| Formula | Case | Theory | Remark | Axial ⁹¹Zr hyperfine coupling b (A∥ = a + 2b) [MHz] |
|---|---|---|---|---|
| monoclinic zirconia | Te_O, charge -1, spin 1/2, on the O site with 3 Zr at a mean 2.09 Å, about C1 symmetry, nucleus: Zr with 7 O at 2.04 to 2.39 Å and 1 Te at 3.41 Å, 4.12 Å from the atom with the most spin | DD-PBE0 on HSE06 geometries | hardly checked against measurements for such a metal; the orbital term is left out, and may be large; the isotropic part lacks core polarization | 0.84 |